Calculated properties

[DFT (LDA)] tetragonal NdSBr (P4/nmm, #129): highest spin magnetic moment among all atomic sites = 3.404 μ_B
[DFT-r2SCAN] orthorhombic MnSn2TaO8 (manganese tin tantalum oxide) (Immm, #71): highest spin magnetic moment among all atomic sites = 3.475 μ_B
[DFT-PBEsol] rhombohedral RbCeS2 (rubidium cerium sulfide) (R-3m, #166), +6.75% shear strain between [11-20] and [0001]: highest spin magnetic moment among all atomic sites = 0.913 μ_B, E(ε) − E(0) = 10.00 meV per atom, τ = 1.662 GPa
[DFT-HSE06] orthorhombic KMn2Br7 (potassium manganese bromide) (Cmmm, #65) (remark: not the ground state): highest spin magnetic moment among all atomic sites = 4.058 μ_B
[DFT-r2SCAN] Ba2UCoO6 (Fm-3m): highest spin magnetic moment among all atomic sites = 2.568 μ_B
[DFT-HSE06] trigonal Na2MoF6 (sodium molybdenum fluoride) (P-31m, #162): highest spin magnetic moment among all atomic sites = 1.747 μ_B
[DFT (LDA)] monoclinic MnSn2O2Cl2 (C2/m, #12), spins 120° spiral: highest spin magnetic moment among all atomic sites = 4.373 μ_B, ΔE vs. the calculation with initially parallel spins = -36.77 meV per Mn atom
[rev-vdW-DF2] orthorhombic CuSn3Zn2O6 (copper tin zinc oxide) (Cmm2, #35): highest spin magnetic moment among all atomic sites = 0.518 μ_B
[mBEEF] orthorhombic Co2PdSiO4 (Fmm2, #42), -1.5% biaxial strain in the (001) plane: highest spin magnetic moment among all atomic sites = 2.516 μ_B, E(ε) − E(0) = 3.257 meV per atom, direction-averaged in-plane stress σip (positive for tension) = -2.335 GPa
[rMS-RPBEl] rhombohedral BaOsF6 (barium osmium fluoride) (R-3m, #166), at 2.5 GPa: highest spin magnetic moment among all atomic sites = 1.614 μ_B
[PBEsol+SOC] Zn4MnSe4Te (I-4): highest spin magnetic moment among all atomic sites = 4.258 μ_B, maximum absolute local orbital moment = 0.012 μ_B
[r2SCAN+rVV10] monoclinic Sr2FeNbO6 (strontium iron niobium oxide) (C2/m, #12), +1.2% uniaxial strain along [010] (remark: not the ground state): highest spin magnetic moment among all atomic sites = 4.058 μ_B, E(ε) − E(0) = 1.354 meV per atom, stress along the uniaxial loading direction (positive for tension) = 2.886 GPa
[HSE06+D3(BJ)] rhombohedral HfZrVS6 (hafnium zirconium vanadium sulfide) (R3, #146): highest spin magnetic moment among all atomic sites = 1.553 μ_B
[WC] ilmenite NiTiO3, at 12 GPa: highest spin magnetic moment among all atomic sites = 1.503 μ_B; vs lab value: NiTiO3 (ilmenite, R-3) at ambient pressure: ordered moment 2.25 μB (for Ni)
[DFT-HSE06] trigonal AcFeO6Cl (P312, #149): highest spin magnetic moment among all atomic sites = 1.896 μ_B
[DFT-HSE06] monoclinic Au2Co2TeO6 (C2/m, #12): highest spin magnetic moment among all atomic sites = 2.710 μ_B